| crystal | system | theory | remark | only stable charge state within the gap of amorphous InGaZn4O7 [e] |
|---|---|---|---|---|
| V_O near the a-Al2O3/a-InGaZn4O7 interface | d = 5.1 Å from interface 2 into a-Al2O3, local coordination 3 × Al | HISS | one site in one model; shallow levels aren't counted; a lower structure may be missing | 2 |
| complex of one oxygen vacancy and 2 fluorine atoms near the a-HfO2/a-InGaZn4O7 interface | distance from interface 1 into the amorphous InGaZn4O7: 6.7 Å | HISS | one site in one model; shallow levels aren't counted; a nearby site is lower; a lower state of another sort isn't counted | 0.00 |